Computed values

Crystal, Symmetry, Functional, G0W0 quasiparticle lifetime of electrons 2 eV above the Fermi level [fs], Mean free path for inelastic scattering of 2 eV electrons at the G0W0 level [nm], Mean free path for inelastic scattering of 5 eV electrons at the G0W0 level [nm], G0W0 quasiparticle lifetime of holes 2 eV below the Fermi level [fs], Inelastic scattering length of holes at 2 eV in the G0W0 approximation [nm]
MgAu2, No. 63, G0W0 from r²SCAN, 16.3, 20.3, 3.7, 14.7, 11.6
ZrCuSn, No. 62, G0W0 from r²SCAN, 5.4, 1.6, 0.6, 7.4, 2.6
Y4ZnGa3, No. 44, G0W0 from r²SCAN, 3.4, 1.3, 0.4, 1.9, 0.8
Heusler AgAuZn2, -, G0W0 from r²SCAN, 25.1, 26.8, 6.0, 14.1, 15.4
Li2PdGe, No. 216, G0W0 from r²SCAN, 4.2, 3.9, 1.5, 5.8, 3.2
rock-salt YS, No. 225, G0W0 from r²SCAN, 5.3, 4.4, 1.1, 2.8, 1.9
FeB-type TiSi, Pnma, G0W0 from r²SCAN, 6.1, 1.1, 0.5, 7.6, 2.14
ScInSn, No. 63, G0W0 from r²SCAN, 6.2, 1.7, 0.7, 6.5, 4.4
Sr3In4Al2, No. 8, G0W0 from r²SCAN, 7.6, 3.4, 0.72, 6.6, 2.6
Ca2PtAg, No. 11, G0W0 from r²SCAN, 5.1, 1.7, 0.4, 9.8, 1.9
Sc2GaSi, No. 11, G0W0 from r²SCAN, 4.5, 1.5, 0.4, 4.5, 1.5
YSc3Ni4, R-3m, G0W0 from r²SCAN, 6.5, 1.3, 0.4, 5.7, 0.5